Task: estimate the HSE06-D3(BJ) on r²SCAN+rVV10 geometries result for one H2O molecule on free-standing graphene with a six-atom hole (one ring) whose 6 rim atoms are replaced by O (remark: r2SCAN+rVV10 missed its lab check on the few such cases measured; partly strain, at r2SCAN+rVV10's lattice constant).
Answer: barrier to pass through the sheet from its physisorption well 0.267 eV